CuGa₂N₄P in Pmn2₁ | r2SCAN meta-GGA | calculated minimum direct band gap 1.82 eV
Hf9ZrInGa3C6Sb in P3m1 | DFT (PBEsol) | shear modulus μ 94 GPa | Young's modulus E 232 GPa
K4Pd3Se2 in P-3m1 | HSE06 hybrid DFT | calculated minimum direct band gap 0.53 eV | calculated electronic band gap Eg with SOC included 0.46 eV
As₁₆Cd₁₃Mg₄Sr₇ in P3m1, element: Mg | a learned potential, harmonic, on a structure that the potential relaxed and DFT didn't | MLIP-predicted lowest ω_opt(Γ) (< 0 if imaginary) 32 cm^-1 | MLIP highest zone-center phonon frequency without the non-analytical correction 267 cm^-1 | lowest phonon frequency at cell-doubling wavevectors from a machine-learning potential (negative if imaginary) 24 cm^-1 | largest imaginary phonon frequency from a machine-learning potential (given as negative, 0 if none) 0 cm^-1 | maximum phonon frequency (machine-learning potential) 269 cm^-1 | average phonon frequency from a machine-learning interatomic potential 131 cm^-1
ordered Sr₀.₅Ca₁.₅Ge₀.₅Si₀.₅ in R-3m | HSE06 hybrid DFT | enthalpy of formation -0.54 eV atom⁻¹
Ca₂CsH₂N in P-3m1 | r2SCAN+rVV10 | enthalpy of formation -0.69 eV atom⁻¹
Ag₂Cl₆Hf in R-3 | HSE06+D3 | mean atomic volume 23.8 Å3/atom
Cd₅Mg₂S₉Zn₂ in C2 | r2SCAN+rVV10 | mass density 4.12 g/cm3 | signed distance to the hull of all other phases (positive above) 20 meV per atom | cohesive energy (E_coh) 3.31 eV atom⁻¹
Hg2Cd3TeS4 in I-4m2 | r2SCAN+rVV10 | magnetization M 0.00 Bohr magnetons per atom
Zn8Ga3CrO8N4 in P1 | r2SCAN meta-GGA | mass density 5.72 g/cm3 | signed distance to the hull of all other phases (positive above) 68 meV per atom | cohesive energy (E_coh) 4.00 eV atom⁻¹ | density of states at the Fermi energy 0.03 per eV per atom
CuTe₃₂Zn₃₂ in R3m | r2SCAN meta-GGA | mass density 5.63 g/cm3 | signed distance to the hull of all other phases (positive above) 39 meV per atom | cohesive energy (E_coh) 2.42 eV atom⁻¹ | density of states at the Fermi energy 0.03 per eV per atom
TiGeO4 in P3121 | HSE06 hybrid DFT | mean atomic volume 17.2 Å3/atom
N₄Ti₃ in C2/m, (201) slab | r2SCAN meta-GGA | surface energy per unit area 0.95 J/m2
1T-HfS₂ in P-3m1 | an optimally tuned hybrid (PBE-based, with a spin-orbit correction) | excess of the minimum direct energy gap over Eg as predicted by the optimally tuned hybrid 0.89 eV
Y2AgGaO5 in P31m | r2SCAN, without spin-orbit coupling, over all directions | conduction-band effective mass 0.49 mₑ
CdPRaSe₂Sm in Cmcm | r2SCAN+rVV10 | mass density 6.62 g/cm3 | signed distance to the hull of all other phases (positive above) 11 meV per atom